Computed values

1. CaMgTe2 (R-3m, #166): PBEsol electron effective mass 0.33 electron masses
2. CsMgAuTe2 (Cmme): PBEsol electron effective mass 0.35 electron masses
3. ordered Ga0.75Al0.25P0.5Sb0.5 (Amm2, #38): TASK electron effective mass 0.18 electron masses
4. ordered In0.5Ga0.5S0.5Se0.5 (C2/m, #12): r2SCAN electron effective mass 0.28 electron masses